[HSE06 hybrid DFT] missing O atom near the interface of noncrystalline Al2O3 with the β-Ga2O3(-201) surface, z = 3.7 Å into a-Al2O3 (z = 0 at interface 1), bonding neighbors: 3 Al (remark: one site in one model; a metastable level; this method missed its lab check): vertical level above valence band of β-Ga2O3 (charge 0 to +1) = 2.52 eV, E(q = +1, geometry of q = 0) − E(q = +1, relaxed geometry) = 1.57 eV, mass-weighted distortion ΔQ (+1/0) = 3.2 amu^½ Å
[HSE06 hybrid DFT] missing O atom near the interface of noncrystalline SiO2 with the β-Ga2O3(010) surface, z = 4.3 Å into a-SiO2 (z = 0 at interface 1), bonding neighbors: 2 Si (remark: one site in one model; a metastable level; this method missed its lab check): vertical level above valence band of β-Ga2O3 (charge +1 to 0) = 3.35 eV, E(q = 0, geometry of q = +1) − E(q = 0, relaxed geometry) = 2.07 eV, mass-weighted distortion ΔQ (+1/0) = 2.6 amu^½ Å